Simulation summary

[CCSD(T)//PBE0-D3(BJ)] gas-phase reaction Cu(OEt) → Cu(OH) + C2H4 (remark: not checked against measurements): ΔH‡_298K for a single step = 219.2 kJ mol⁻¹